Simulation summary

CH3CH2I* → C2H5* + I* step on ruthenium(0001) carrying 3.1 preadsorbed N,N'-dimethylacetamidinate (Me-amd) ligands per nm², 1.59 nm² cell, Me-amd: N,N'-dimethylacetamidinate / harmonic transition-state theory on RPBE//rev-vdW-DF2 / log10 of the reverse reaction rate per site in s⁻¹ at unit coverages and 300 °C: 1.4
reaction Ir(EtCp)(chd)* → Ir(EtCp)* + chd* on Ir(100), chd: 1,3-cyclohexadiene / harmonic transition-state theory on r2SCAN+rVV10//rev-vdW-DF2 (remark: the same calculation in rev-vdW-DF2 missed its lab check on barriers; a much lower path may exist; DFT didn't follow the whole path) / log10 of the reverse reaction rate per site in s⁻¹ at unit coverages and 300 °C: -49.7 / log10 of the reactive sticking coefficient at 300 °C: -10.5